Calculations on NiIr$_{8}$ (space group I4/mmm) with LDA (VWN) yield a density of states within about 0.2 eV of the Fermi level of 1.112 states/eV per atom. With LDA, we obtain for the (110) surface of ScZr4N5 (space group I4/m) (15.2 Å film) a density of states within about 0.2 eV of the Fermi level of 0.307 states/eV per atom. Calculations on TiPtSi2 (space group Pmn21) with r²SCAN yield a density of states within about 0.2 eV of the Fermi level of 0.380 states/eV per atom. With r²SCAN, we obtain for the (11$\bar{2}$0) face of InTi$_{2}$ (space group P6$_{3}$/mmc) (4.7 Å thick film) a density of states within about 0.2 eV of the Fermi level of 1.956 states/eV per atom.